Simulation summary

1. monoclinic AlGe (Cm): r2SCAN formation energy from the elements 0.1 eV/atom
2. orthorhombic In5P3Te3 (Pmm2): r2SCAN+rVV10 first-neighbor distance r(In–P) 2.55 angstrom, first-neighbor distance r(In–Te) 2.74 angstrom
3. triclinic C11H14ClNO (P-1): r2SCAN+rVV10 2p orbital population per N atom (occupied states) 3.8, centre of gravity of the occupied N 2p states with respect to the top of the valence band -4.86 eV, 3p orbital population per Cl atom (occupied states) 5.1, centre of gravity of the occupied Cl 3p states with respect to the top of the valence band -2.95 eV
4. monoclinic InCrSe3 (P21/m): r2SCAN+rVV10 shifted to the HSE06 gap theoretical offset of the absorption onset above the band gap 0.58 eV, absorption threshold for vertical transitions at α = 10 μm⁻¹ 2.04 eV, direct optical absorption coefficient α at λ = 589 nm 13 per μm, maximum theoretical PV efficiency for a 0.5-micrometer-thick absorber (direct absorption only) 16.6 %
5. triclinic C14H16N4S2Si (P-1): r2SCAN+rVV10 CBM effective mass 5.60 m0
6. hexagonal CaCu3Zn2 (P6/mmm): r2SCAN average Ca Bader charge 1.39 e, average Cu Bader charge -0.36 e, average Zn Bader charge -0.15 e
7. NaPO3NH3 (P63): r2SCAN+SOC valence-band spin splitting 0.00 meV, conduction band spin-splitting energy 0.00 meV
8. monoclinic RbMn5Se8 (C2/m): r2SCAN ρλ product along the least favorable axis 62.9 ×10⁻¹⁶ Ω m², current spin polarisation P 100 %
9. monoclinic Na2Cr2SnSe6 (C2/m): HSE06 theoretical lowest direct bandgap 1.88 eV, theoretical band gap with SOC 1.55 eV
10. C6H6AgNO2 (P21/c): r2SCAN+rVV10 hole mass along the b-axis 2.4 m0, hole effective mass m_h* at 30° to the [10−1] axis 5.3 m0, hole effective mass m_h* at 28° to the [101] axis 9.9 m0
11. monoclinic Rb2ScPaSe4 (P2/m): r2SCAN+rVV10 electronic DOS at the Fermi energy 0.38 per eV per atom
12. tetragonal Mg4Au5In (P4/mmm): r2SCAN theoretical band gap E_g 0.0 eV